First-principles data

formula; space group; case; method; workfunction [eV]
YAu2Ga2; I4/mmm; (103) surface; r²SCAN; 4.10